Calculated properties

According to r2SCAN+rVV10, Ru2FeSi (space group Fm-3m) has a volume of 12.6 Å³/atom.

At the HSE06 level, Ba2 Hf1 O6 Pb1 (space group Fm3̄m) shows a computed band gap of 4.03 eV.

According to PBE, La3 Pd3 Sc1 Y3 (space group P6₃mc) has a density of 6.19 g/cm³, an energy above competing phases of 35 meV/atom, a cohesive energy of 4.57 eV/atom and a states at Fermi level of 1.67 per eV per atom.

According to r2SCAN, chromium oxide bromide (CrOBr) (space group Pmmn) (remark: the magnetic order is undecided) has a largest atomic moment of 2.45 μB, a magnetisation of 0.65 T and a lead of parallel spins over the best other order of 0.0 meV per magnetic atom.

At the r2SCAN level, In1 Rb1 Se4 Si1 (space group I4̄) shows a formation energy of -0.85 eV/atom.

According to r2SCAN+rVV10, Cd1 Cl6 Pd1 (space group R3̄) has a volume of 22.4 Å³/atom.

According to PBE, Re2Ga (space group I4/mmm) has a shear modulus of 108 GPa and a Young's modulus of 284 GPa.

According to HSEsol, Li2 S4 Si1 Sr1 (space group I4̄2m) has a volume of 19.9 Å³/atom.

According to LDA, CaZrTeO6 (space group P312) (compare: mixture) has a volume in LDA of 13.14 Å³ per atom and a formation energy in LDA of -2.616 eV per atom.

At the a test of r2SCAN+U's magnetic order (no splitting calculated) level, Mg1 Mn1 O3 (space group R3c) shows a mean altermagnetic splitting in HSE06 of 0.000 eV.

At the r2SCAN level, La2 Mn3 P4 (space group Ibam) shows a magnetic moment of 0.00 μB/atom.

At the r2SCAN level, ThRhGe3 (space group I4mm) shows a volume of 19.4 Å³/atom.

According to r2SCAN+rVV10, BaCdTe2 (space group I4/mcm) has a formation energy of -1.29 eV/atom.

At the r2SCAN+rVV10 level, C6 Co1 Cs2 Li1 N6 (space group Fm3̄m) shows a magnetic moment of 0.00 μB/atom.

At the r2SCAN+rVV10 level, Br2 K4 Se1 (space group R3̄m) shows a computed least direct gap of 2.89 eV.

According to r2SCAN, N5 Ti4 (space group I4/m) (species: N2, start: crystal) has a mass that the first step gives off as N2 of 5.4 %.